{"compound": "CaBeB2O5", "space_group": "P2_1/c", "method": "r2SCAN shifted to the HSE06 gap", "long-wavelength index of refraction": 1.68, "ε_inf": 2.82, "refractive index at 589 nm": 1.69, "optical anisotropy Δn in the long-wavelength limit": 0.020, "double refraction for 589 nm light": 0.020, "constringence": 79}
{"compound": "Cu2Se", "space_group": "P43212", "method": "r²SCAN", "energy separation between the two highest valence bands [eV]": 0.19}
{"compound": "C13H13NO3S", "space_group": "P-1", "method": "r2SCAN+rVV10", "nitrogen electric field gradient (V_zz) [×10²¹ V/m²]": -10.2, "(V_xx − V_yy)/V_zz at the N site": 0.35, "N quadrupolar coupling constant C_Q (absolute value) [MHz]": 5.02, "highest-frequency N NQR line [MHz]": 4.20, "sulfur electric field gradient (V_zz) [×10²¹ V/m²]": 3.89, "(V_xx − V_yy)/V_zz at the S site": 0.35}
{"compound": "Mg5RhAg4", "space_group": "P4/mmm", "method": "r²SCAN", "ρ × λ (worst axis) [×10⁻¹⁶ Ω m²]": 12.5}
{"compound": "LiTlI4", "space_group": "I-4", "method": "r2SCAN+rVV10", "ΔE_f [eV/atom]": -0.66}
{"compound": "TiTaMn2", "space_group": "P4/mmm", "method": "r²SCAN", "DOS at the Fermi level (SOC included) [per eV per atom]": 0.50, "SOC-corrected cohesive energy [eV/atom]": 4.78}
{"compound": "RhPd3Pt3", "space_group": "R-3", "method": "r²SCAN", "bare plasma frequency ω_pl [eV]": 4.84, "RMS Fermi velocity [×10⁵ m/s]": 3.39, "ρ_0λ product [×10⁻¹⁶ Ω m²]": 8.83, "min. plasma freq. [eV]": 4.82, "maximum plasma energy ħω_p [eV]": 4.88, "ρλ along the most favorable axis [×10⁻¹⁶ Ω m²]": 8.39}
{"compound": "K4Ti3S14", "space_group": "C2/c", "method": "r2SCAN shifted to the HSE06 gap", "long-wavelength index of refraction": 2.37, "ε_inf": 5.63, "refractive index at 589 nm": 2.67, "optical anisotropy Δn in the long-wavelength limit": 0.214, "double refraction for 589 nm light": 0.516, "absorption threshold for vertical transitions at α = 1 μm⁻¹ [eV]": 2.24}